{"compound": "InGaZnO4 in a low-density amorphous state at 4.75 g/cm³", "system": "In atom (neighbours O at 2.04, 2.16, 2.16 and 2.24 Å; H at 1.82 Å; nearest metal In at 3.04 Å; 1.66 Å from the defect) at an O vacancy holding one H (charge +1; as H on metal; the missing O was bonded to 2 In and 1 Zn; nearest metals In at 1.7 Å, In at 2.4 Å, Ga at 3.1 Å, Zn at 3.3 Å and In at 3.6 Å)", "method": "LAK ΔSCF on r2SCAN geometries", "remark": "not checked against measurements; a learned potential made the glass; without the cell's charged background, about 0.2 eV higher per unit of positive charge", "core-level In 3d binding-energy shift (relative to its element's mean in the defect-free film) [eV]": 0.17}